DFT results

1. In₂B₃PSb₄ (No. 160): PET-OMat-S (machine-learned potential) formation energy 0.27 eV per atom
2. SnCdSeTe (No. 6): PET-MAD-S 1.6 (machine-learned potential) (remark: doubtful: it includes the strain energy of another functional's geometry) formation energy -0.42 eV per atom
3. Sn3Si4Ge7 (R3m), R3m order with 14% unlike pairs: AM05 formation energy 0.08 eV per atom
4. ScInO3 (I4/mcm): MACE-MPA-0+D3(BJ) (machine-learned potential) formation energy -2.18 eV per atom
5. A15 V₃Co: PET-OMat-S (machine-learned potential) formation energy -0.18 eV per atom
6. Co2Ru3Si10 (I4/mmm): r2SCAN+rVV10 formation energy -0.33 eV per atom
7. SnCSi₂Te₈ (No. 156): SevenNet-l3i5 (machine-learned potential) formation energy 0.44 eV per atom
8. In₃Al (No. 123): PET-OMAD-S (machine-learned potential) formation energy 0.09 eV per atom
9. PbCdS2 (R-3m): PBEsol formation energy -0.55 eV per atom
10. Hg₂SSe (No. 186): PET-MAD-S 1.6 (machine-learned potential) formation energy -0.23 eV per atom
11. Rb2V2Sb2O7 (P-3m1): PBE+U formation energy -2.09 eV per atom
12. La2TiBiO6 (P4/mmm): PBEsol formation energy -2.41 eV per atom